HSE06 hybrid DFT gives a substitutional O dopant (OGe) in Ge (at the measured lattice, charge -2, Cs symmetry, local vibrational mode: the 2nd highest of 2) a harmonic wavenumber (64-site cell, one k-point) of 310 cm-1.
harmonic transition-state theory on r2SCAN+rVV10//rev-vdW-DF2 predicts that the reaction MoI2* → MoI* + I* on Mo(110) (remark: the same calculation in rev-vdW-DF2 missed its lab check on barriers) has a log10 of the backward rate constant in s⁻¹ (300 °C, per site at unit coverages) of 7.8.